Simulation summary

PBEsol run on strontium hafnium manganese oxide (Sr2HfMnO6) (space group No. 123), +1.2% biaxial strain in the (001) plane (remark: not the ground state) finished: magnetic moment = 0.30 Bohr magnetons per atom
rev-vdW-DF2 run on 1T-hafnium diselenide (space group No. 164), +3.6% shear strain between [11-20] and [0001] (remark: without LO-TO splitting) finished: highest optical phonon frequency at Γ = 212 1/cm
LAK run on SiGe (space group No. 156), +0.8% biaxial strain in the (0001) plane finished: calculated bandgap energy = 0.93 eV; vs measured: Si0.5Ge0.5 (alloy, amorphous): optical gap = 1.43 eV (film, hydrogenated a-Si,Ge:H, about 50 at.% Ge, magnetron sputtered, Tauc plot)
PBEsol run on matlockite-type BaFCl (space group P4/nmm) finished: enthalpy of formation = -3.31 eV/atom
PBEsol run on strontium hafnium lead oxide (Sr2HfPbO6) (space group No. 123) finished: Voigt–Reuss–Hill shear modulus = 80.63 GPa, VRH Young's modulus = 205.1 GPa, elastic stiffness coefficient c11 = 305.3 GPa, elastic stiffness coefficient c12 = 71.82 GPa, elastic stiffness coefficient c13 = 73.93 GPa
PBEsol run on ZrSeTe, 2D form, +0.8% uniaxial strain in its plane, at right angles to a shortest lattice vector finished: work function = 4.97 eV
r²SCAN run on TaWSe4, sheet, +4.8% uniaxial strain along a shortest lattice vector finished: work function = 5.48 eV
HSE06@PBE run on Y2O2Se (space group I4/mmm) finished: calculated bandgap energy = 3.18 eV
PBEsol run on calcium zirconium titanium oxide (Ca2ZrTiO6) (space group No. 38) finished: lowest zone-center optical phonon frequency (negative if imaginary) = -132.3 1/cm
PET-MAD-S 1.6 (machine-learned potential) run on indium gallium aluminum nitride (InGaAl6N8) (space group No. 6) (remark: without LO-TO splitting) finished: highest optical phonon frequency at Γ = 833 1/cm
HSE06@PBE run on indium aluminum gallium oxide (In2AlGaO6) (space group No. 146), at 6 GPa finished: calculated bandgap energy = 3.97 eV
SevenNet-l3i5 (machine-learned potential) run on scandium gallium aluminum nitride (ScGaAlN3) (space group No. 65) finished: enthalpy of formation = -0.99 eV/atom